formula, symmetry, case, functional, remark, result
"non-crystalline Si2N2O with functional groups at areal densities of 1.7 nm⁻² (NH2), 3.4 nm⁻² (OH) and 3.4 nm⁻² (NH)", -, "etch step (*O)Si(OH)3 + H2O(g) → *OH + Si(OH)4(g) (H2O breaking the last Si-O back bond, with a neighbouring group of the surface as the proton's relay; once the site has reacted with 2 H2O), four-coordinate Si site, Si-O = 1.62/1.63/1.63/1.68 Å in the initial state, 1.68 Å bond dissociates, 1.18 nm² periodic cell", r²SCAN+rVV10, "one patch of a glass that a learned potential made; one site of one small amorphous model; the saddle covers only a later part of the step; the surface is metastable, as it has a lower form; so low a frequency is only rough", lower limit of the transition-state imaginary vibrational frequency 110 cm^-1
P21/c monoclinic phase of Hf0.5Zr0.5O2 with Zn dopants on 6.25% of cation sites and W co-dopants on 6.25%, -, "fully relaxed, single Hf14Zr14Zn2W2O64 SQS", r2SCAN, not checked against measurements, ε∞ (mean) 4.83
theta-Al2O3, C2/m, "Mg on Al's site, charge +1, spin 1, on the Al site with 6 O at a mean 1.93 Å, about Cs symmetry, nucleus: Mg with 6 O at 1.94 to 2.12 Å, part of the defect, 2.11 Å from the atom with the most spin", PBEsol on HSE06 geometries, -, CQ(²⁵Mg) -7.32 MHz; spin-up minus spin-down electron count in the atom's Voronoi cell -0.005 electrons
Sr-doped antipolar orthorhombic Pbca ZrO2 with 6.25% Sr on the cation sites and 3.12% charge-compensating O vacancies on the O sites, -, "epitaxially strained to the (001) plane of the polar phase at -2% biaxial strain, in its own lowest-energy orientation, single Zr30Sr2O62 SQS", r²SCAN+rVV10, not checked against measurements, film energy relative to the polar orthorhombic phase (Pca2_1) film -52.0 meV per formula unit
B at the coincidence interface of Ru(0001) with Ti(0001), -, "one solute atom per 1.01 nm², matched at 16:13 surface cells, rotated by 13.9°, Ti strained by 2.2% and 2.2%", PBEsol, "not checked against measurements; an idealized interface, with no sites tried inside the Ti", "segregation energy at the most stable site, relative to an interstitial site in bulk Ru (negative = favorable segregation) -1.71 eV"
monoclinic zirconium dioxide, No. 14, "complex of magnesium on the zirconium site and carbon on the oxygen site, charge -1, spin 1/2, on the O site with 3 Zr at a mean 2.09 Å, about C1 symmetry, nucleus: O with 3 Zr at 2.04 to 2.13 Å, 2.81 Å from the atom with the most spin", PBEsol on HSE06 geometries, this charge is never the stable one, isotropic ¹⁷O HFCC -3.89 MHz; anisotropic part b of the ¹⁷O hyperfine interaction (A∥ = a_iso + 2b) -1.35 MHz; spin-up minus spin-down electron count in the atom's Voronoi cell 0.008 electrons
bulk BAs (F-43m) in which Mg substitutes for 3.12% of the B (N_Mg = 1.1×10²¹ cm⁻³), -, "periodic charge-neutral doping, pristine r2SCAN lattice constants, SOC not included", TASK on r²SCAN geometries, not checked against measurements, Ev(doped) − Ev(undoped) for the lowest sublevel of the split edge -1.081 eV; spectral weight w of the lowest-lying state split from the VB edge 14 %; energy shift upon doping of the second-lowest component of the split valence band maximum 0.243 eV; second-lowest-sublevel spectral weight of the split valence band edge Ev 83 %
the reaction HCOOH* + F* → HCOO* + HF* on Ir(100), -, -, r²SCAN+rVV10//rev-vdW-DF2, not checked against measurements, reaction energy with each species adsorbed separately -0.24 eV
clean Al(111) + 3.6 F/nm², -, "recoil ejection of F from the surface, F recoil perpendicular to and away from the surface, outermost site, 1 F–Al surface bond, cell area 0.83 nm², 0 K", PBEsol on r²SCAN geometries, the same calculation in r2SCAN missed its lab check on differences between elements' cohesive energies, neutral F removal energy at frozen geometry 6.73 eV
RuCp2 adsorbed on Ru(10-15) precovered with 8.9 O per nm², -, in-plane cell area 1.69 nm², r²SCAN+rVV10//rev-vdW-DF2, "the same calculation in rev-vdW-DF2 missed its lab check on clean surfaces; the layer rearranges into a higher form than its reference, and a lower one may exist; an adsorbate's ring lies on the surface, and has nearly left its metal; an adsorbed state may be short-lived; the layer has a lower arrangement that the search missed; the search may have missed a lower arrangement of the layer", weakening of adsorption relative to the clean surface (positive if weaker) 0.88 eV
homogeneous gas reaction MoO2Cl2 + GeH3 → MoO2Cl + GeH3Cl (abstraction route), -, -, ωB97M-V//ωB97X-D3(BJ), "this method missed its lab check on activation energies; the saddle lies below the separated products; part of the path wasn't followed, so the barrier may be higher", "transition-state enthalpy at 298 K (relative to the separated reactants, doublet path) -14.6 kJ/mol"
4H-silicon carbide, No. 186, "lithium on the carbon site, 4H structure, lithium shifted off the quasicubic carbon site to an interstitial-like position next to the vacancy, charge state +1", r2SCAN, -, d(Li–C) for the nearest C atom among the neighbours of Li and of its original site 1.90 Å; Li–C stretching force constant for the nearest C among the neighbors of Li and of its initial site 5.5 eV/Å²; interatomic distance from Li to each of its 2nd to 3rd nearest C among the neighbours of Li and of its original site 1.94 Å; Li–C bond-stretching force constant k (2nd–3rd closest C among the neighbours of Li and of its original site) 4.4 eV/Å²; Li–Si distance for the 2 nearest Si atoms among the neighbors of Li and of its initial site 2.21 Å; spring constant for stretching between lithium and each of the 2 closest silicon atoms adjacent to it or to its initial position 6.0 eV/Å²
W (tungsten), No. 223, "vacancy-mediated migration of germanium, W-site substitutional–vacancy pair, vacancy also on the W site", RPBE on r²SCAN geometries, not checked against measurements, "migration barrier in all three dimensions 2.71 eV; maximum saddle-point energy of the dopant-moving jumps, with the lowest dopant–vacancy pair as zero 1.30 eV; vacancy–solute binding energy, positive for attraction 0.43 eV"
MoP (molybdenum phosphide), No. 187, "vacancy-mediated migration of manganese, Mo-site substitutional–vacancy pair, vacancy also on the Mo site", r2SCAN, -, Bader charge on Mn at the saddle point 0.75 e; transition-state manganese magnetic moment 2.82 μB; relaxation volume ΔV_rel at the transition state 2.6 Å^3; closest Mn-P contact in the saddle-point configuration 2.32 Å; closest Mn-Mo contact in the saddle-point configuration 2.58 Å
Si2Cl6* → SiCl2SiCl3* + Cl* step on a CoSi(100) slab with Co/Si termination and 1.3 iPr-amd per nm² already adsorbed, -, "1.56 nm² cell, iPr-amd: N,N'-diisopropylacetamidinate", RPBE//rev-vdW-DF2, "the reactant is unbound in this method, so this means little", reaction barrier measured from the adsorbed reactant 0.08 eV
α-cristobalite SiO2(101) with a single-silanol surface concentration of 4.9 × 10¹⁴ cm⁻², -, "reaction O-H* + TiCp(NMe2)3 → O-Ti(C5H5)(NMe2)2* + HNMe2 (first ligand exchange), in-plane supercell area of 1.63 nm²", r²SCAN+rVV10, the saddle covers only a later part of the step, TS bond length of the new H-N bond 1.04 Å; TS bond length of the new Ti-O bond 2.78 Å; TS bond length of the scissile O-H bond 1.71 Å; TS bond length of the scissile Ti-N bond 2.23 Å
"In-Ga-Zn oxide (amorphous, 5:1:6 metal atomic ratio)", -, "O atom (bonded to 4 Zn; 3.32 Å from the defect) at an O vacancy (charge 0; the missing O was bonded to 1 In and 3 Zn; nearest metals In at 1.8 Å, Zn at 1.9 Å, Zn at 2.1 Å, Zn at 2.7 Å and Zn at 3.7 Å)", r2SCAN, such values missed their lab check; a learned potential made the glass, electric quadrupole coupling constant C_Q of the O-17 nucleus 2.75 MHz; asymmetry ηQ of the quadrupole coupling tensor 0.65
HCOOH* → CHOH* + O* on acac-precovered Mo(321) (1.8 acac/nm²), -, "1.67 nm² cell, acac: acetylacetonate", rev-vdW-DF2, this method missed its lab check on clean surfaces' barriers; the layer has a lower arrangement that the search missed; the clean surface's cell may differ in width, "TS energy shift, covered minus clean surface, gas-referenced 0.19 eV"
perovskite BaTiO3 with 1 Pb for Ba in 8 formula units, -, "stress-free, space group R3m", r²SCAN+rVV10, not checked against measurements, effective CN of Pb atoms 10.5; maximum lead offset with respect to its site in the ideal structure 0.28 Å; average distance from Ti to its bonded neighbors 1.950 Å; shortest Ti bond length 1.867 Å; effective CN of Ti atoms 5.2; maximum titanium offset with respect to its site in the ideal structure 0.22 Å
AlF3 (aluminium fluoride), -, "struck F lattice atom, α-AlF3, 2 Al neighbours, 176-atom supercell at 0 K, PKA direction ≈3° from [11-20], 39° from the closest bond direction, impact parameter 0.2 Å with the F atom 4.8 Å ahead, single trajectory at E_PKA = 22.6 eV", PBEsol on r²SCAN geometries, not checked against measurements, E_stored (relaxed defect configuration) 5.31 eV
ligand redistribution Ni(CH2CHCH2)2(g) + SiCl(CH3)3(g) → Ni(CH2CHCH2)Cl(g) + Si(CH2CHCH2)(CH3)3(g), -, -, CCSD(T)//ωB97X-D3(BJ), not checked against measurements; a large T1 diagnostic, H(products) − H(reactants) at 298 K 84.4 kJ mol⁻¹
NH3* + O* → NH2* + OH* on HfN(100) (Hf/N termination), -, -, optB88-vdW//rev-vdW-DF2, not checked against measurements, reaction energy with each species adsorbed separately -0.61 eV
"(benzene)(1,3-cyclohexadiene)ruthenium adsorbed on bare RuAl(110)", -, "coverage 1.00 × 10¹⁴ cm⁻², molecular state", r²SCAN+rVV10, "partly dissociated, with a bond stretched by over 18%; at best metastable, as a reacted form is lower in r2SCAN+rVV10", "Bader charge on the adsorbate (net, positive for electron loss) -1.58 e; work function change upon adsorption -1.20 eV"
TiSi2 (titanium disilicide), No. 63, "iridium on the silicon site, most stable of the symmetry-inequivalent sites", optB86b-vdW on r²SCAN geometries, not checked against measurements, "Ir impurity formation energy, referenced to bulk Ir and bulk Si -0.44 eV"